| Compound | Space group | Method | Result |
|---|---|---|---|
| Mg2Pt8As | P4/mmm, #123 | DFT (r2SCAN) | average QTAIM charge of Mg 1.67 e; average QTAIM charge of Pt -0.47 e; average QTAIM charge of As 0.41 e |
| HfNb | P4/nmm, #129 | DFT (r2SCAN) | Fermi-level density of states g(EF) in the presence of SOC 1.38 per eV per atom; binding energy per atom relative to free atoms (SOC included) 6.14 eV/atom |
| Sr4MnN4 | Pnma, #62 | r²SCAN shifted to the HSE06 gap | refractive index at 589 nm for light polarized along a 2.35; refractive index along the b axis at 589 nm 2.43; c-axis refractive index at 589 nm 2.44 |
| SrNi3Ge2 | P63/mmc, #194 | DFT (r2SCAN) | plasma frequency 4.75 eV; RMS Fermi velocity 5.75 ×10⁵ m/s; ρ0λ product 13.6 ×10⁻¹⁶ Ω m²; ħω_p,min 1.09 eV; largest principal plasma frequency 5.77 eV; resistivity–mean free path product along the best axis 9.39 ×10⁻¹⁶ Ω m² |